DFT results

We ran DFT (LDA) on SrIrIn2 in Cmcm and found that its D(E) averaged from about 0.2 eV below to about 0.2 eV above EF is 0.510 states/eV per atom.
We ran PET-MAD-S 1.6 (machine-learned potential) on ordered Sc0.5Ga0.5N in #156 and found that its V/N is 12.9 Å^3/atom.